Simulation summary

Q: What does LAK on r²SCAN geometries give for an In atom (bonded to 4 O; to 5 O without the defect; 2.03 Å from the defect) at an O vacancy with one H 3.7 Å away (charge -1; as H on metal; the missing O was bonded to 1 In, 1 Ga and 2 Zn; the metals nearest to the vacant site are Zn at 1.6 Å, In at 2.0 Å, In at 2.2 Å, Zn at 2.3 Å and Ga at 3.0 Å) in amorphous In-Ga-Zn oxide (In:Ga:Zn = 4:2:3) (remark: such values missed their lab check, which had only other elements; a learned potential made the glass; it may ionize in a larger cell; metals trap two of the electrons, and in HSE06 such forms are almost never as stable as charge +1)?
A: The QCC C_Q for In-115 is -83 MHz.

Q: What does HISS give for the P_Si–H complex near the Si(001)/SiO2 interface (z = 7.8 Å into Si, with z = 0 at interface 1) (remark: one site in one model; the passivant doesn't stay bonded at the defect; not checked against measurements)?
A: The H detachment energy to a free atom (electron chemical potential at the Si valence band top, positive if bound) is 1.15 eV, the dissociation energy to release a free H atom with the Fermi level at midgap of Si (positive if bound) is 0.90 eV and the energy required to remove H as a free atom with EF at the bottom of the Si conduction band is 1.60 eV.